Computed values

* CrAl₃, film, in (0001) orientation,, thickness ≈ 9 Å, Zn substituted for the outermost Al: DFT-PBEsol mean density of states in a window of roughly ±0.2 eV centred on E_F 0.498 states/eV per atom, DOS spin polarization near E_F -13.76 %, maximum site-projected spin moment 3.512 μ_B
* Ta₃TiC₄ in R3̄m, (112̄0) slab, 4.7 Å thick film: DFT-HSE06 mean density of states in a window of roughly ±0.2 eV centred on E_F 0.340 states/eV per atom
* MnRhP in Pnma, (010) slab, 3.6 Å thick film: DFT-HSE06 mean density of states in a window of roughly ±0.2 eV centred on E_F 0.422 states/eV per atom, DOS spin polarization near E_F 35.40 %
* LuSn₂ in Cmcm, (001) slab, 10.6 Å thick film: HSE12 mean density of states in a window of roughly ±0.2 eV centred on E_F 0.415 states/eV per atom
* LaScIn in P4/nmm, (100) slab, 9.4 Å thick film: r2SCAN+SOC (remark: doubtful: the cells may differ in a second way, such as a distortion that only some of them made, so their differences needn't come from the stated change) mean density of states in a window of roughly ±0.2 eV centred on E_F 1.343 states/eV per atom
* AgCuTl₂Cl₆ in I4/mmm, (100) slab, 10.3 Å thick film: DFT (LDA) mean density of states in a window of roughly ±0.2 eV centred on E_F 0.160 states/eV per atom
* LuPb₂ in I4/mmm, (100) slab, 11.5 Å thick film: MS0 mean density of states in a window of roughly ±0.2 eV centred on E_F 0.841 states/eV per atom
* Zr₂GaC in P6₃/mmc: DFT-r2SCAN mean density of states in a window of roughly ±0.2 eV centred on E_F 0.313 states/eV per atom
* Rb₃O₄F in I4/mmm, (100) slab, 8.1 Å thick film: r2SCAN+D3(BJ) mean density of states in a window of roughly ±0.2 eV centred on E_F 1.545 states/eV per atom
* Cu₂Al₅, film, in (101) orientation,, roughly 8 angstroms thick: DFT-PBEsol (remark: doubtful) mean density of states in a window of roughly ±0.2 eV centred on E_F 0.345 states/eV per atom
* RhCo₂ in P4/nmm, (100) slab, 3.9 Å thick film: optPBE-vdW mean density of states in a window of roughly ±0.2 eV centred on E_F 1.577 states/eV per atom, DOS spin polarization near E_F -35.86 %, maximum site-projected spin moment 1.856 μ_B
* CeGa₂ in P6/mmm, (112̄0) slab, 8.4 Å thick film: DFT-PBEsol mean density of states in a window of roughly ±0.2 eV centred on E_F 2.987 states/eV per atom, DOS spin polarization near E_F 64.34 %, maximum site-projected spin moment 0.791 μ_B
* WTi₃Mo₂C₆ in C2/m, (110) slab, 8.6 Å thick film: DFT-HSE06 mean density of states in a window of roughly ±0.2 eV centred on E_F 0.292 states/eV per atom
* Cu₂InSeS₂ in Cc, (010) slab, 11.6 Å thick film: DFT-HSE06 mean density of states in a window of roughly ±0.2 eV centred on E_F 0.428 states/eV per atom
* Hf5Fe4Ga in P4/mmm, (110) surface, 8.8 Å film: DFT-r2SCAN mean density of states in a window of roughly ±0.2 eV centred on E_F 0.663 states/eV per atom, DOS spin polarization near E_F -31.57 %, maximum site-projected spin moment 2.396 μ_B
* WRu2Al in P4/mmm, (110) surface, 4.2 Å film: DFT-PBEsol mean density of states in a window of roughly ±0.2 eV centred on E_F 0.694 states/eV per atom